DFT results

1. Σ99(771)[1-10] symmetric tilt GB in fcc Cu: DFT-r2SCAN (remark: not checked against measurements) work of separation to the crystal's plain, relaxed faces 2.98 J/m², work of cleaving the perfect crystal on the boundary's planes 3.68 J/m²
2. Σ35 (513)[11-2] symmetric tilt grain boundary in fcc Au: DFT-r2SCAN (remark: not checked against measurements) work of separation to the crystal's plain, relaxed faces 1.78 J/m², work of cleaving the perfect crystal on the boundary's planes 2.18 J/m²
3. Σ17(223)[1-10] STGB in diamond-cubic Si: DFT-r2SCAN (remark: not checked against measurements; a lower structure may exist; may depend on the cell's size) work of separation to the crystal's plain, relaxed faces 2.54 J/m²
4. (21-32)-twin boundary in A3-structured Zr: DFT-r2SCAN (remark: not checked against measurements; r2SCAN puts another bulk phase lower) work of separation to the crystal's plain, relaxed faces 2.99 J/m²
5. Σ75 (7-51)[11-2] symmetric tilt grain boundary in fcc Al: DFT-r2SCAN (remark: not checked against measurements) work of separation to the crystal's plain, relaxed faces 1.73 J/m², work of cleaving the perfect crystal on the boundary's planes 2.29 J/m²
6. Σ21 (4-21)[11-2] symmetric tilt grain boundary in rock-salt TiC: DFT-r2SCAN (remark: not checked against measurements) work of separation to the crystal's plain, relaxed faces 4.49 J/m², work of cleaving the perfect crystal on the boundary's planes 7.08 J/m²
7. Σ9 (114)[1-10] symmetric tilt grain boundary in bcc Fe: DFT-r2SCAN (remark: not checked against measurements; r2SCAN probably overstates its magnetism) work of separation to the crystal's plain, relaxed faces 3.65 J/m²
8. the Σ3 (55-7)/(-1-13)[1-10] asymmetric tilt grain boundary in fcc Ag: DFT-r2SCAN (remark: not checked against measurements; may depend on the cell's size) work of separation to the crystal's plain, relaxed faces 1.69 J/m²
9. Σ75 (7-51)[11-2] symmetric tilt grain boundary in bcc W: DFT-r2SCAN (remark: not checked against measurements) work of separation to the crystal's plain, relaxed faces 4.92 J/m², work of cleaving the perfect crystal on the boundary's planes 7.66 J/m²
10. (32-52)-twin boundary in A3-structured Hf: DFT-r2SCAN (remark: not checked against measurements; a lower structure may exist; may depend on the cell's size; the boundary is a wide layer) work of separation to the crystal's plain, relaxed faces 3.23 J/m²
11. the Σ79 (10 7 3)[-111] symmetric tilt grain boundary in bcc Mo: DFT-r2SCAN (remark: not checked against measurements) work of separation to the crystal's plain, relaxed faces 4.38 J/m², work of cleaving the perfect crystal on the boundary's planes 6.49 J/m²
12. Sigma 57 (871)[-111] symmetrical tilt GB in tantalum with the bcc structure: DFT-r2SCAN (remark: not checked against measurements; may depend on the cell's size) work of separation to the crystal's plain, relaxed faces 4.45 J/m²
13. Σ3 (55-1)/(117)[1-10] ATGB of CsCl-type IrAl: DFT-r2SCAN (remark: not checked against measurements; a lower structure may exist) work of separation to the crystal's plain, relaxed faces 3.80 J/m²
14. (321) twin boundary in rutile SnO2: DFT-r2SCAN (remark: not checked against measurements) work of separation to the crystal's plain, relaxed faces 2.12 J/m², work of cleaving the perfect crystal on the boundary's planes 3.40 J/m²
15. (221) boundary between β-Sn grains tilted symmetrically about [1-10]: DFT-r2SCAN (remark: not checked against measurements; r2SCAN puts another bulk phase lower; the boundary is a wide layer) work of separation to the crystal's plain, relaxed faces 0.84 J/m²
16. twin boundary on (33-61) in WC-type TaN: DFT-r2SCAN (remark: not checked against measurements) work of separation to the crystal's plain, relaxed faces 3.95 J/m², work of cleaving the perfect crystal on the boundary's planes 6.83 J/m²
17. Sigma 17 (410)[001] symmetrical tilt GB in TaC with the NaCl structure: DFT-r2SCAN (remark: not checked against measurements) work of separation to the crystal's plain, relaxed faces 1.92 J/m², work of cleaving the perfect crystal on the boundary's planes 4.19 J/m²
18. symmetrical tilt grain boundary (20-23)[1-210] in hcp rhenium: DFT-r2SCAN (remark: not checked against measurements) work of separation to the crystal's plain, relaxed faces 5.80 J/m², work of cleaving the perfect crystal on the boundary's planes 7.29 J/m²
19. Σ19 (532)[-111] symmetric tilt grain boundary in rock-salt TiN: DFT-r2SCAN (remark: not checked against measurements) work of separation to the crystal's plain, relaxed faces 3.31 J/m², work of cleaving the perfect crystal on the boundary's planes 5.90 J/m²
20. the Σ27 (115)[1-10] symmetric tilt grain boundary in diamond-cubic C: DFT-r2SCAN (remark: not checked against measurements; a lower structure may exist) work of separation to the crystal's plain, relaxed faces 11.73 J/m²
21. CsCl-type RuAl Σ17 (410)[001] STGB: DFT-r2SCAN (remark: not checked against measurements; a lower structure may exist) work of separation to the crystal's plain, relaxed faces 3.95 J/m²
22. twin boundary on (20-25) in WC-type MoP: DFT-r2SCAN (remark: not checked against measurements; a lower structure may exist; may depend on the cell's size) work of separation to the crystal's plain, relaxed faces 3.58 J/m²
23. symmetrical tilt grain boundary (11-27)[1-100] in hcp titanium: DFT-r2SCAN (remark: not checked against measurements; r2SCAN puts another bulk phase lower; a lower structure may exist; may depend on the cell's size; the boundary is a wide layer) work of separation to the crystal's plain, relaxed faces 3.37 J/m²
24. Σ5 (210)[001] symmetric tilt grain boundary in rutile TiO2: DFT-r2SCAN (remark: not checked against measurements; may depend on the cell's size; a lower structure may exist) work of separation to the crystal's plain, relaxed faces 1.19 J/m²